Simulation summary

Calculations on Ag₃Pt₂Sr in P6/mmm with DFT-PBEsol yield a density of states within about 0.2 eV of the Fermi energy of 0.330 states/eV per atom, a modulus of rigidity (Hill average) of 45.17 GPa, a VRH Young's modulus of 119.5 GPa, an elastic constant C11 of 154.5 GPa, an elastic constant C12 of 80.76 GPa and an elastic constant C13 of 82.48 GPa. With hybrid DFT (HSE06), we obtain for Ru₅Ti in P6̄2m an E_f of -0.13 eV atom⁻¹. Calculations on InCu₅P in P4/mmm with vdW-DF2 yield an E_f of 0.08 eV atom⁻¹. With PET-MAD-S 1.6 (machine-learned potential), we obtain for AlGa₂N₂P in Imm2 a min. optical phonon freq. at Γ (imag. as negative) of 162.6 cm⁻¹.